Simulation summary

According to PBEsol, the molybdenum impurity atom on the (0001) facet of Ru (space group P6₃/mmc) (non-reconstructed (01-19) vicinal with terraces of mean width 10.5 Å bounded alternately by A and B steps, Mo dopant on a top-layer Ru site where the lower terrace meets the close-packed A step (square-faceted riser), line density 1 per 8.1 Å of step) (remark: converged only to about 0.04 eV) has a change in the work function from the clean surface's of 0.01 eV.